Calculated properties

With HSE06-D3//r2SCAN+rVV10, we obtain for BCl₃ on Ge(100)-(2×1) bearing an OH–H pair on every dimer in the same-side (non-alternating) arrangement along the row (0.78 intact molecules per nm²) (remark: not checked against measurements; at best metastable, as a reacted form is lower in r2SCAN+rVV10) an adsorption energy (negative if bound) of -1.51 eV.
With rev-vdW-DF2, we obtain for SO₂ adsorbed on the clean Cu(111) surface (1.14 intact molecules per nm²) (remark: the same calculation in r2SCAN+rVV10 missed its lab check) an adsorption energy (negative if bound) of -0.81 eV.
Calculations on 3-hexyne adsorbed on α-cristobalite SiO2(101) with 2.4 OSiMe3 and 2.4 OH per nm² (0.61 intact molecules per nm²) with ωB97M-V//r2SCAN+rVV10 (remark: not checked against measurements; distant slab atoms move, so it may depend on the cell's size; one of several forms of this termination; at best metastable, as a reacted form is lower in r2SCAN+rVV10) yield an adsorption energy (negative if bound) of -0.83 eV.
Calculations on clean anatase TiO₂(001) with adsorbed H₂S (0.78 intact molecules per nm²) with HSE06-D3//r2SCAN+rVV10 (remark: not checked against measurements; the real surface's reconstruction is left out; at best metastable, as a reacted form is lower in r2SCAN+rVV10; a bond of the surface opens) yield an adsorption energy (negative if bound) of -1.04 eV.
Calculations on Mo(321) with adsorbed MoBr₄ with r2SCAN+rVV10//rev-vdW-DF2 (remark: the same calculation in rev-vdW-DF2 missed its lab check) yield an adsorption energy E_ads (negative = bound) of -6.90 eV and an E_form (ref. Mo(s), HBr(g), H₂(g)) of -8.13 eV.
With RPBE-D3//r2SCAN+rVV10, we obtain for hydroxylated α-Al₂O₃(0001) (15.3 bridging OH per nm²) with adsorbed SiHCl₃ (0.73 intact molecules per nm²) (remark: not checked against measurements) an adsorption energy (negative if bound) of -0.52 eV.
With HSE06-D3//r2SCAN+rVV10, we obtain for Cl₂ on beta-Si₃N₄ (0001) having 6.0 NH₂/nm² plus 6.0 NH/nm² (0.67 intact molecules per nm²) (remark: not checked against measurements) an adsorption energy (negative if bound) of -0.56 eV.
With rev-vdW-DF2, we obtain for atomic F adsorbed on Si-terminated C54-TiSi2(111) precovered with 8.8 Si per nm² (1.36 nm² cell) (remark: this method missed its lab check on clean surfaces) an adsorption energy E_ads (negative = bound) of -5.05 eV and an adsorption energy penalty vs. the clean surface (positive = weaker binding) of -0.03 eV.
With r2SCAN+rVV10, we obtain for SiCl₄ on clean monoclinic ZrO₂(001) (0.93 intact molecules per nm²) (remark: not checked against measurements; the surface is metastable, as it has a lower form; at best metastable, as a reacted form is lower in r2SCAN+rVV10) an adsorption energy (negative if bound) of -1.77 eV.
Calculations on C2H6 adsorbed on hydroxylated monoclinic HfO2(-111), with 2.3 terminal OH and 2.3 bridging OH per nm² (coverage 0.76 per nm², intact) with r2SCAN+rVV10 (remark: not checked against measurements) yield an adsorption energy (negative if bound) of -0.39 eV.
With rev-vdW-DF2, we obtain for adsorbed SiH₂ on clean Pnma NiSi(010), with b the shortest cell edge (0.89 intact molecules per nm²) (remark: not checked against measurements; the thin slab distorts; the surface is metastable, as it has a lower form; at best metastable, as a reacted form is lower in r2SCAN+rVV10; a bond of the surface opens) an adsorption energy (negative if bound) of -3.60 eV.
With RPA@PBEsol//r2SCAN+rVV10, we obtain for InMe3 adsorbed on Si(100)-(2×1), with one Cl on each dimer atom (coverage 0.85 per nm², intact) (remark: not checked against measurements; at best metastable, as a reacted form is lower in r2SCAN+rVV10) an adsorption energy (negative if bound) of -0.32 eV.
Calculations on Ru(0001) with adsorbed CH₃CH₂I with optB88-vdW//rev-vdW-DF2 (remark: the same calculation in rev-vdW-DF2 missed its lab check) yield an adsorption energy E_ads (negative = bound) of -1.40 eV and a formation energy referenced to gas-phase CH₄, HI and H₂ of -0.19 eV.
With RPBE-D3//r2SCAN+rVV10, we obtain for SiH3(NMe2) adsorbed on hydroxylated wurtzite ZnO(10-10), with 3.0 terminal OH, 3.0 bridging OH and 3.0 H2O per nm² (0.75 intact molecules per nm²) (remark: not checked against measurements; at best metastable, as a reacted form is lower in r2SCAN+rVV10) an adsorption energy (negative if bound) of -0.57 eV.
With vdW-DF2, we obtain for TaF5 adsorbed on bare Rh(111) (coverage 1.01 per nm², intact) (remark: the same calculation in r2SCAN+rVV10 missed its lab check; counts from the monomer, though the vapour can be largely dimers) an adsorption energy (negative if bound) of -0.53 eV.
Calculations on NH₂(ads) on TiN(111) with NH termination, one NH on every next nitrogen lattice site (1.08 intact molecules per nm²) with rev-vdW-DF2 (remark: not checked against measurements; an idealized termination; at best metastable, as a reacted form is lower in r2SCAN+rVV10; a bond of the surface opens) yield an adsorption energy (negative if bound) of -1.71 eV.